At the HSE06 level, Ag2ZnSnS4 (Pc) (+1.5% biaxial strain in the (001) plane, other dimensions held) shows a calculated smallest direct gap of 1.795 eV, an energy relative to the unstrained cell of 4.048 meV/atom and a mean in-plane stress, positive in tension of 1.796 GPa.

At the N12 level, In2TeSe (Ima2) shows a volume of 29.5 Å³/atom.

At the Stillinger-Weber (force field) level, Cd4Zn3S5Te2 (R3m) (remark: without LO-TO splitting) shows a top optical phonon of 431 cm-1.

At the PBEsol+SOC level, MnFe2Ni (I4/mmm) (+2% biaxial strain in the (001) plane) (remark: doubtful) shows a net moment of 0.51 μB/atom.

According to rVV10, Na2PtI6 (R-3) (+1.5% uniaxial strain along [11-20]) has a lowest optical phonon at the zone centre (negative if imaginary) of 36.38 cm⁻¹.

At the PET-OMAD-S (machine-learned potential) level, ScYAlN3 (P-3m1) (remark: without LO-TO splitting) shows a top optical phonon of 683 cm-1.

According to MACE-MPA-0 (machine-learned potential), Ba3Ta2O8 (R-3m) has an elastic constant C11 of 84.94 GPa, an elastic constant C12 of 43.50 GPa, an elastic constant C13 of 56.53 GPa, an elastic constant C33 of 163.3 GPa, an elastic constant C44 of -4.28 GPa and a highest zone-centre vibration of the computed cell of 828.2 cm⁻¹.

According to HSE12s, Ta8AlGaGe2 (P422) has a density of states within about 0.4 eV of the Fermi level of 0.449 states/eV per atom.